Calculated properties

Formula	Symmetry	Case	Method	Calculated E$_{g}$ [eV]
V$_{2}$NbSi$_{2}$	P4/mbm, #127	on the lattice of Ti2NbSi2	r2SCAN meta-GGA	0.0